DFT results

formula, symmetry, system, functional, computed bandgap [eV]
Zn3Cu2Au4, -, "slab cut parallel to the (001) plane, ~12 Å thick, indexed on the ordered crystal's axes, outermost Au replaced by Pd", BEEF-vdW, 0.00
MoSi2-type PdTi2, -, -, DFT (r2SCAN), 0.00
tetragonal Sn4Cu(101) surface, #125, 4.3 Å thin film, hybrid DFT (HSE06), 0.00
orthorhombic Pb3SeTe2(010) surface, #59, 6.4 Å thin film, hybrid DFT (HSE06), 1.65